Calculated properties

r2SCAN+rVV10 predicts that a cubic LaPb<sub>3</sub>(110)/half-Heusler VFeSb(110) junction has a d<sub>min</sub> (film–substrate) of 2.68 Å and an interface dipole barrier of -0.896 eV. r2SCAN+rVV10 with HSE06 band edges gives rhombohedral Ni<sub>3</sub>S<sub>2</sub>(01-12)/hexagonal InN(11-20) (remark: this method failed a lab check: a barrier's change between two metals on one substrate) an electron barrier height of -0.542 eV and a hole barrier height of 1.23 eV. r2SCAN+rVV10 gives a trigonal TiSe<sub>2</sub>(0001)/zinc-blende ZnTe(110) junction (remark: this method failed a lab check: work of separation) a work of separation of 0.202 J/m2. DFT-r2SCAN predicts that Sc3SnN (space group Pm-3m) has a theoretical bandgap of 0.00 eV. r2SCAN+rVV10 with HSE06 band edges gives P-421m BaS3(101) on P21/m Zn3Mo2O9(001) a VBM of the film relative to the substrate of 1.67 eV and a CBM of the film relative to the substrate of -0.278 eV. DFT-r2SCAN gives V<sub>2</sub>Hf<sub>2</sub>C<sub>3</sub> (space group R-3m, rhombohedral) a magnetization M of 0.00 μB/atom. r2SCAN+rVV10 gives Sr-terminated SrHfO<sub>3</sub>(101) with a Ni(001) overlayer (remark: this method failed a lab check: a work of adhesion's change between two substrates) a work of separation of 1.45 J/m2, an interfacial work of adhesion (bounded above by 2γ of the metal) of 1.45 J/m2 and a Young–Dupré contact angle of 120 degrees. HSE06+SOC gives In0.375Ga0.625N/Al0.5625Ga0.4375N on ZnO(0001) a CBM of the second layer relative to the first layer of 1.51 eV, a theoretical band gap E<sub>g</sub> of the first layer of 1.87 eV and a theoretical band gap E<sub>g</sub> of the second layer of 3.95 eV. r2SCAN+rVV10 gives 1L Sb<sub>2</sub>Te<sub>3</sub> contacted by NbSe<sub>2</sub> a rigid work of separation of 0.314 J/m2, an interface distance d of 3.33 Å, a WF of the contact of 5.79 eV and a change in E<sub>vac</sub> after adding the 2D layer of -0.801 eV. r2SCAN+rVV10 gives TaC(110) with a Cu(001) overlayer a work of separation of 3.61 J/m2, an interfacial work of adhesion (bounded above by 2γ of the metal) of 3.61 J/m2, a Young–Dupré contact angle of 38.3 degrees and an interface spacing of 1.89 Å. r2SCAN+rVV10 with HSE06 band edges gives cubic AuZn(100)/hexagonal AlN(10-10), coincidence cell 2 (remark: this method failed a lab check: a barrier's change between two metals on one substrate) an electron barrier height of 3.04 eV and a hole barrier height of 2.60 eV. DFT-r2SCAN predicts that amorphous SiO2/HfO2 with an oxide layer of 50% Ba and 50% Sc (remark: a learned potential made the glass) has a threshold-voltage change (ΔV<sub>TH</sub>) of -0.880 V, an added stack thickness Δt of 2.60 Å and an energy per cation relative to the crystalline oxide of -0.772 eV. r2SCAN+rVV10 predicts that a cubic LaRu<sub>2</sub>(110)/hexagonal AlN(11-20) junction has a d<sub>min</sub> (film–substrate) of 2.16 Å and an interface dipole barrier of -0.315 eV. r2SCAN+rVV10 with HSE06 band edges gives a cubic KZnF<sub>3</sub>(100)/cubic Ba<sub>2</sub>MgWO<sub>6</sub>(100) junction a VBM of the film relative to the substrate of -1.37 eV and a CBM of the film relative to the substrate of 0.719 eV. r2SCAN+rVV10 gives a tetragonal BaHfN<sub>2</sub>(001)/tetragonal BaS<sub>3</sub>(100) junction a work of separation of 0.407 J/m2, a d<sub>min</sub> (film–substrate) of 3.14 Å and an interface dipole barrier of -1.50 eV. HSE06+SOC predicts that In0.4375Ga0.5625As/Al0.5Ga0.5As on GaAs(001) has a CBM of the second layer relative to the first layer of 0.727 eV, a VBM of the first layer relative to the second layer of 0.445 eV, a theoretical band gap E<sub>g</sub> of the first layer of 0.784 eV and a theoretical band gap E<sub>g</sub> of the second layer of 1.96 eV. r2SCAN+rVV10 with HSE06 band edges gives a tetragonal MgF<sub>2</sub>(110)/rhombohedral In<sub>6</sub>WO<sub>12</sub>(12-3-1) junction a VBM of the film relative to the substrate of -2.93 eV and a CBM of the film relative to the substrate of 2.98 eV. r2SCAN with HSE06 band edges gives BP(001) contacted by Cu (remark: this method failed a lab check: a barrier's change between two contacts on one III–V crystal; this method failed a lab check: a barrier's change between two nitrides or other such compounds on Si or Ge) an electron barrier height of 1.17 eV and a hole barrier height of 0.780 eV. r2SCAN+rVV10 with HSE06 band edges gives a spinel Mg<sub>2</sub>GeO<sub>4</sub>(110)/zinc-blende BeTe(110) junction a VBM of the film relative to the substrate of -2.98 eV and a CBM of the film relative to the substrate of -0.118 eV. r2SCAN+rVV10 with HSE06 band edges predicts that a rock-salt MgO(100)/cubic GaSb(100) junction, coincidence cell 2 has a VBM of the film relative to the substrate of -3.81 eV and a CBM of the film relative to the substrate of 2.27 eV. r2SCAN+rVV10 predicts that a fcc Cu(100)/B2 HoMg(100) junction has a work of separation of 2.80 J/m2, a d<sub>min</sub> (film–substrate) of 2.57 Å and a V<sub>CPD</sub> of 1.54 eV. r2SCAN+rVV10 predicts that Fm-3m LiCl(100) on P2/c Lu2WO6(101) has a work of separation of 0.831 J/m2, a d<sub>min</sub> (film–substrate) of 1.86 Å and an interface dipole barrier of -0.650 eV. r2SCAN+rVV10 with HSE06 band edges gives PtTeS/Mo<sub>0.25</sub>W<sub>0.75</sub>S<sub>2</sub> bilayer (remark: this method failed a lab check: barrier for holes) a VBM of the bottom layer relative to the top layer of 0.465 eV. r2SCAN+rVV10 predicts that Mo(110) on MgGa2O4(001) (spinel structure) (remark: this method failed a lab check: a work of adhesion's change between two substrates) has a work of separation of 1.36 J/m2, an interfacial work of adhesion (bounded above by 2γ of the metal) of 1.36 J/m2 and a Young–Dupré contact angle of 127 degrees. r2SCAN+rVV10 with HSE06 band edges gives tetragonal Hf<sub>2</sub>Si(001)/rock-salt NaI(100) (remark: this method failed a lab check: a barrier's change between two metals on one substrate) an electron barrier height of 0.490 eV and a hole barrier height of 3.98 eV. r2SCAN+rVV10 with HSE06 band edges gives hexagonal TaSi<sub>2</sub>(10-10)/hexagonal BN(0001), coincidence cell 2 (remark: this method failed a lab check: a barrier's change between two metals on one substrate) an electron barrier height of 2.02 eV and a hole barrier height of 3.50 eV. r2SCAN+rVV10 with HSE06 band edges predicts that a cubic NaF(100)/cubic SrO(100) junction has a VBM of the film relative to the substrate of -3.91 eV and a CBM of the film relative to the substrate of 0.153 eV. r2SCAN+rVV10 gives a cubic NaCl(110)/zinc-blende AlSb(110) junction, coincidence cell 2 a work of separation of 0.271 J/m2, a d<sub>min</sub> (film–substrate) of 2.33 Å and an interface dipole barrier of -1.67 eV. r2SCAN+rVV10 with HSE06 band edges predicts that P4/nmm HfSiS(001) on F-43m BeS(110), fit 2 (remark: this method failed a lab check: a barrier's change between two metals on one substrate) has an electron barrier height of 1.69 eV and a hole barrier height of 2.39 eV. r2SCAN+rVV10 predicts that a β-PbF<sub>2</sub>(111)/cubic PbSe(111) junction, coincidence cell 2 has a work of separation of 0.382 J/m2, a d<sub>min</sub> (film–substrate) of 2.91 Å and an interface dipole barrier of -0.304 eV. r2SCAN+rVV10 with HSE06 band edges gives a trigonal SnS<sub>2</sub>(0001)/cubic Cs<sub>2</sub>SnCl<sub>6</sub>(111) junction a VBM of the film relative to the substrate of 0.592 eV and a CBM of the film relative to the substrate of -1.04 eV. r2SCAN+rVV10 with HSE06 band edges gives a tetragonal NdOBr(001)/tetragonal LaOBr(001) junction (remark: 4f levels left out) a VBM of the film relative to the substrate of -0.0432 eV and a CBM of the film relative to the substrate of 0.427 eV.